Formula & Symmetry & System & Method & Result \\
\hline
D022 TaAl3 & I4/mmm & - & RPBE+SOC & D(E) averaged from about 0.2 eV below to about 0.2 eV above E_F 0.159 states/eV per atom; Fermi-surface average of v_F 3.269 10⁵ m/s \\
tetragonal Ba2ZrPbO6 & P4/mmm & cell parameters taken from Ba2TiPbO6 & r2SCAN meta-GGA & calculated minimum vertical band gap 1.968 eV \\